Computed values

formula  case  method  remark  adsorbate binding energy E_b (more negative = stronger binding) [eV]
BCl3/Si(111):CH3, with each top-layer Si bonded to a single CH3  coverage 0.87 per nm², intact  RPBE-D3//r²SCAN+rVV10  not checked against measurements  -0.27
ClF adsorbed on α-cristobalite SiO2(101) with 4.9 single silanols per nm²  coverage 0.61 per nm², intact  HSE06-D3//r²SCAN+rVV10  the same calculation in r2SCAN+rVV10 missed its lab check  -0.44
fluorinated m-HfO2(-111) (18.3 F/nm²) with adsorbed TiF4  coverage 0.76 per nm², intact  HSE06-D3//r²SCAN+rVV10  not checked against measurements; the surface is metastable, as it has a lower form; a bond of the surface opens  -1.01